## Au2GaTa2Se4 [P3m1, no. 156]
r²SCAN+rVV10 results
intraband plasma frequency: 2.99 eV
r.m.s. Fermi speed: 4.19 ×10⁵ m/s
bulk resistivity × electron mean free path: 26.0 ×10⁻¹⁶ Ω m²
lowest free-carrier plasma energy: 0.26 eV
largest intraband plasma frequency: 3.66 eV
ρ × λ (best axis): 17.4 ×10⁻¹⁶ Ω m²

## SmCoC2 [Cc]
r²SCAN results
intraband plasma frequency: 0.77 eV
r.m.s. Fermi speed: 1.37 ×10⁵ m/s
bulk resistivity × electron mean free path: 124 ×10⁻¹⁶ Ω m²
lowest free-carrier plasma energy: 0.52 eV
largest intraband plasma frequency: 0.89 eV
ρ × λ (best axis): 92.7 ×10⁻¹⁶ Ω m²